DFT results

| compound | space group | system | theory | result | observed |
|---|---|---|---|---|---|
| CrCo₄Ga₃ | Pmmm, No. 47 | - | GGA-PBEsol | magnetic moment 0.42 μB/atom | CoCr0.25Ga0.75 (alloy): saturation moment per atom = 0.35 μB (0 K, quenched, bulk magnetic measurements) |
| A15 Ta₃Sn | - | +2% biaxial strain in the (110) plane, other dimensions held | CHGNet 0.3.0 (machine-learned potential) | energy relative to the unstrained structure 17.20 meV/atom; mean in-plane stress σ_∥ (positive = tensile) 6.918 GPa | - |